| Crystal | Case | Functional | Remark | Zinc-67 quadrupolar coupling C_Q [MHz] | η (EFG) |
|---|---|---|---|---|---|
| non-crystalline InGaZnO₄ formed by cooling at 3 kelvin per picosecond | Zn atom (with a share of the trapped electrons; neighbours O at 1.98, 2.01 and 2.08 Å; nearest metal Ga at 2.50 Å; 1.42 Å from the defect) at an O vacancy holding one H (charge -1; as H on metal; the missing O was bonded to 2 Ga and 1 Zn; nearest metals Zn at 1.4 Å, Ga at 1.4 Å, Ga at 2.0 Å, Zn at 3.4 Å and Zn at 3.7 Å) | LAK on r²SCAN geometries | such values missed their lab check; a learned potential made the glass; it may ionize in a larger cell; metals trap two of the electrons, and in HSE06 such forms are almost never as stable as charge +1 | -14.2 | 0.21 |